F interstitial diffusion within the plane of the Σ5 (210)[001] symmetric tilt GB in CsCl-type NiAl was studied in DFT-r2SCAN (remark: not checked against measurements), where its defect segregation energy with respect to bulk NiAl (negative = bound) equals -2.04 eV.